{"compound": "CsRb2CaH5", "space_group": "Immm", "system": "(1 1 0) face", "method": "r2SCAN+rVV10", "surface energy [J/m2]": 0.29}
{"compound": "WTcCo2B2", "space_group": "Pmc2_1", "method": "r²SCAN", "shear modulus [GPa]": 185, "Young's modulus [GPa]": 471}
{"compound": "zinc silicate", "space_group": "I-42d", "method": "r2SCAN+rVV10", "shear modulus [GPa]": 44, "Young's modulus [GPa]": 122}
{"compound": "SrCuGe", "space_group": "Pnma", "method": "r²SCAN", "formation energy [eV/atom]": -0.41}
{"compound": "CdZn2Be2S5", "space_group": "P2_1", "system": "point defect P_S", "method": "the study of a defect (r2SCAN+rVV10, against HSE06's band edges, with one trapped carrier's self-interaction removed)", "defect's formation energy in mid-gap, under the growth that favours it [eV]": 0.73}
{"compound": "Ni2SnTe2Se", "space_group": "P2_1", "method": "r²SCAN", "magnetic moment [μB/atom]": 0.00}
{"compound": "Rb2NaNbF6", "space_group": "I4/mmm", "method": "r²SCAN", "remark": "the magnetic order is undecided", "largest atomic moment [μB]": 0.99, "magnetisation [T]": 0.14, "lead of parallel spins over the best other order [meV per magnetic atom]": 0.0}
{"compound": "La12PdBi6Se5", "space_group": "C2/m", "method": "r2SCAN+rVV10", "magnetic moment [μB/atom]": 0.00}
{"compound": "CuPt3O6", "space_group": "Cmmm", "method": "r²SCAN", "remark": "the magnetic order is undecided", "magnetic moment [μB/atom]": 0.09}
{"compound": "Li3Ba5Ag2Te5F5", "space_group": "P-4", "method": "DD-r2SCANH with spin-orbit coupling", "calculated band gap [eV]": 3.52}
{"compound": "Ba7Fe8CrAs16O44", "space_group": "Pm", "method": "r2SCAN+U", "density [g/cm³]": 4.56, "energy above competing phases [meV/atom]": 25}
{"compound": "Mn2CrAl", "space_group": "Fm-3m", "system": "(210) surface", "method": "r²SCAN", "work function [eV]": 4.08}
{"compound": "SnP2O7", "space_group": "P63/m", "method": "HSE06", "calculated least direct gap [eV]": 6.38, "calculated band gap with spin-orbit coupling [eV]": 6.38}
{"compound": "Ba24PaZr2TcO32", "space_group": "P4/mmm", "method": "r²SCAN", "volume [Å³/atom]": 21.1}
{"compound": "Nb3Co2Au3", "space_group": "P4/mmm", "method": "r²SCAN", "formation energy [eV/atom]": -0.12}
{"compound": "La8Ni4Br7", "space_group": "C2/m", "method": "r²SCAN", "density [g/cm³]": 6.00, "energy above competing phases [meV/atom]": 6, "cohesive energy [eV/atom]": 4.46, "states at Fermi level [per eV per atom]": 0.26}
{"compound": "MgIr8Ga7", "space_group": "Pm-3m", "method": "r²SCAN", "density [g/cm³]": 15.36, "energy above competing phases [meV/atom]": 3, "cohesive energy [eV/atom]": 5.40, "states at Fermi level [per eV per atom]": 0.16}
{"compound": "AgVF6", "space_group": "C2/m", "method": "r2SCANh", "calculated band gap [eV]": 1.95}
{"compound": "Yb4Ir7As6", "space_group": "Im-3m", "method": "r²SCAN", "volume [Å³/atom]": 17.0}
{"compound": "EuHg23Cd8S32", "space_group": "P-42m", "method": "r2SCAN+rVV10", "density [g/cm³]": 6.76, "energy above competing phases [meV/atom]": 49, "cohesive energy [eV/atom]": 2.41}
{"compound": "LiSr2(SO4)2(OH)", "space_group": "P1", "method": "PBEsol", "density [g/cm³]": 3.42, "energy above competing phases [meV/atom]": 31}
{"compound": "TaW3Bi", "space_group": "P4/nmm", "method": "r2SCAN+rVV10", "shear modulus [GPa]": 52, "Young's modulus [GPa]": 133}
{"compound": "PdRhTe3", "space_group": "P63mc", "method": "r2SCAN+rVV10", "magnetic moment [μB/atom]": 0.00}
{"compound": "Ti6C5Sb", "space_group": "R3m", "method": "r²SCAN", "magnetic moment [μB/atom]": 0.00}